Calculated properties

1. (101) surface of α-cristobalite SiO2 with 4.9 Q³ silanols/nm², band of the bend of OH bonded to Hf (mixed with the torsion of OH bonded to Si; one mode per cell) at the reacting site after the step Hf-O-H* + AlMe3 → Hf-O-AlMe2* + CH4 (earlier: HfCl4 binds at O-H and loses Cl as HCl, then H2O replaces the grafted group's Cl with OH, releasing HCl (three times)), cell area 1.6 nm²: rev-vdW-DF2 (remark: not checked against measurements; the product may have lower forms; less sure, as it couples to atoms that were held) integrated IR absorption intensity per cell, polarised along the surface normal 4.5 km/mol